Relaxed structures from a DFT study of Sn substituting for Ir at the Σ5 (310)[001] symmetric tilt grain boundary in CsCl-type IrAl

They can include metastable forms and reference structures, such as a clean host or a free molecule. Learned potentials proposed many of the starting structures, and made any amorphous part.

A slab (Al78Ir77Sn), relaxed in r2SCAN with the first 24 atoms held:
156
Lattice="8.9808 0 0 0 9.4666 0 0 0 38.58" pbc="T T F"
Al 1.499 7.913 16.852
Al 4.492 7.913 16.852
Al 7.486 7.913 16.852
Al 1.499 1.309 17.515
Al 4.492 1.309 17.515
Al 7.486 1.309 17.515
Ir 0.002 5.98 17.542
Ir 2.995 5.98 17.542
Ir 5.989 5.98 17.542
Al 1.499 4.112 18.808
Al 4.492 4.112 18.808
Al 7.486 4.112 18.808
Ir 0.002 9.014 18.815
Ir 2.995 9.014 18.815
Ir 5.989 9.014 18.815
Al 1.499 1.297 20.113
Al 4.492 1.297 20.113
Al 7.486 1.297 20.113
Ir 0.002 5.979 20.097
Ir 2.995 5.979 20.097
Ir 5.989 5.979 20.097
Al 1.499 7.908 20.777
Al 4.492 7.908 20.777
Al 7.486 7.908 20.777
Al 1.531 5.103 6.541
Al 4.462 5.069 6.466
Al 7.494 5.06 6.494
Sn 7.651 7.972 6.976
Ir 0.014 3.319 7.338
Ir 3.004 3.249 7.364
Ir 5.969 3.302 7.362
Al 4.502 1.298 8.029
Al 1.539 1.333 8.076
Al 7.447 1.412 8.096
Ir 3.009 6.139 8.199
Ir 6.007 6.175 8.17
Al 4.475 4.248 9.14
Al 1.491 4.29 9.124
Al 7.508 4.298 9.117
Ir 2.99 8.971 9.104
Ir 6.013 8.976 9.058
Ir 8.975 9.045 9.086
Al 1.398 7.078 9.853
Al 4.503 7.119 9.999
Al 7.559 7.067 9.956
Ir 2.996 2.336 10.107
Ir 5.988 2.329 10.103
Ir 0.009 2.356 10.097
Al 1.52 0.417 10.948
Al 4.482 0.408 10.927
Al 7.481 0.415 10.935
Ir 0.005 5.201 11.014
Ir 2.987 5.202 11.027
Ir 5.987 5.188 11.016
Al 1.501 3.27 11.942
Al 4.489 3.275 11.938
Al 7.489 3.269 11.937
Ir 0.007 8 11.938
Ir 5.995 7.995 11.943
Ir 2.986 7.987 11.953
Ir 5.989 1.35 12.905
Ir 0.003 1.352 12.901
Ir 2.998 1.351 12.911
Al 1.497 6.113 12.907
Al 4.492 6.113 12.901
Al 7.488 6.112 12.906
Ir 0.002 4.189 13.848
Ir 2.996 4.196 13.835
Ir 5.992 4.195 13.83
Al 1.499 8.907 13.825
Al 4.49 8.903 13.817
Al 7.489 8.906 13.821
Al 1.5 2.298 14.805
Al 4.494 2.301 14.804
Al 7.484 2.297 14.803
Ir 0.002 7.04 14.788
Ir 2.996 7.038 14.793
Ir 5.989 7.039 14.788
Ir 0.001 0.34 15.738
Ir 2.996 0.338 15.741
Ir 5.989 0.339 15.738
Al 1.5 5.127 15.736
Al 4.494 5.126 15.734
Al 7.484 5.128 15.736
Ir 0.002 3.208 16.722
Ir 2.995 3.208 16.716
Ir 5.991 3.208 16.715
Ir 0.002 3.203 20.902
Ir 2.996 3.203 20.903
Ir 5.989 3.203 20.904
Ir 0.002 0.331 21.89
Ir 2.995 0.331 21.89
Ir 5.989 0.331 21.89
Al 1.499 5.12 21.896
Al 4.492 5.121 21.896
Al 7.485 5.12 21.896
Al 1.499 2.296 22.81
Al 4.493 2.296 22.81
Al 7.486 2.296 22.81
Ir 0.002 7.029 22.852
Ir 2.995 7.03 22.853
Ir 5.989 7.03 22.853
Ir 0.002 4.183 23.788
Ir 2.996 4.183 23.789
Ir 5.989 4.183 23.789
Al 1.498 8.89 23.807
Al 4.492 8.89 23.808
Al 7.486 8.89 23.807
Ir 0.002 1.346 24.708
Ir 2.996 1.346 24.708
Ir 5.989 1.346 24.708
Al 1.499 6.098 24.734
Al 4.493 6.098 24.734
Al 7.486 6.098 24.734
Al 1.499 3.261 25.683
Al 4.493 3.261 25.683
Al 7.486 3.261 25.683
Ir 0.002 7.982 25.702
Ir 2.995 7.982 25.702
Ir 5.989 7.982 25.702
Ir 0.002 5.151 26.604
Ir 2.996 5.151 26.605
Ir 5.989 5.151 26.605
Al 1.499 0.422 26.65
Al 4.493 0.422 26.65
Al 7.486 0.422 26.65
Ir 0.003 2.34 27.537
Ir 2.996 2.34 27.536
Ir 5.99 2.34 27.537
Al 1.499 7.039 27.66
Al 4.493 7.039 27.66
Al 7.486 7.039 27.66
Ir 0.003 8.966 28.494
Ir 2.996 8.966 28.494
Ir 5.99 8.966 28.494
Al 1.499 4.286 28.591
Al 4.493 4.286 28.591
Al 7.486 4.286 28.591
Al 1.499 1.416 29.47
Al 4.493 1.416 29.47
Al 7.487 1.416 29.47
Ir 0.002 6.163 29.473
Ir 2.995 6.163 29.474
Ir 5.989 6.163 29.474
Ir 0.003 3.306 30.367
Ir 2.996 3.306 30.367
Ir 5.99 3.306 30.367
Al 1.5 7.923 30.558
Al 4.493 7.923 30.558
Al 7.487 7.923 30.558
Ir 0.004 0.408 31.242
Ir 2.997 0.408 31.242
Ir 5.991 0.408 31.243
Al 1.5 2.237 32.082
Al 4.493 2.236 32.082
Al 7.487 2.236 32.082
